Computed values

## monoclinic Sn3Ge3Se2STe3 [#8]
DFT (LDA) results
remark: doubtful: the gap is so narrow that the bands may be inverted
mean electron mass: 0.13 electron masses

## CdI2, sheet, under +2.25% of biaxial strain in its plane
DFT-PBE results
electron affinity: 3.82 eV